When diffusion of the interstitial C along the Σ3 (112)[1-10] symmetric tilt grain boundary in fluorite CoSi2 is calculated with r2SCAN meta-GGA (remark: not checked against measurements; some host atoms leave their sites in the lowest form; the defect's lowest form includes an antisite, and might come apart), the migration barrier along the easiest direction, referenced to bulk is -0.40 eV and the migration barrier in the easiest direction minus the bulk's, plus the segregation energy is -1.11 eV.

When diffusion of the interstitial C along the coincidence interface of Si-terminated CoSi2(111) with β-Si3N4(0001) (4:1 lattice match, 0° rotation, strains of -1.2% and -1.2% in Si3N4) is calculated with DFT (PBEsol) (remark: the same calculation in r2SCAN missed its lab check; an idealized interface; the defect's lowest form includes an antisite, and might come apart; some host atoms leave their sites in the lowest form; depends on the coverage, as the cell is narrow), the migration barrier along the easiest direction, referenced to bulk is -0.08 eV and the migration barrier in the easiest direction minus the bulk's, plus the segregation energy is -0.72 eV.

When substitutional Co–V_Al pair diffusion along the Σ3 (111)[1-10] symmetric tilt grain boundary in CsCl-type IrAl is calculated with RPBE (remark: not checked against measurements; the defect probably lies lower away from the boundary; its electronic state is unsure), the migration barrier along the easiest direction, referenced to bulk is -1.64 eV and the migration barrier in the easiest direction minus the bulk's, plus the segregation energy is 0.30 eV.

When diffusion of the pair of substitutional S and a vacancy on Al sites along the Σ5 (310)[001] symmetric tilt grain boundary in CsCl-type RuAl is calculated with r2SCAN meta-GGA (remark: not checked against measurements; the defect's lowest form includes an antisite, and might come apart; not relaxed in its magnetic state; a lower path may exist), the migration barrier along the easiest direction, referenced to bulk is -1.67 eV and the migration barrier in the easiest direction minus the bulk's, plus the segregation energy is -3.81 eV.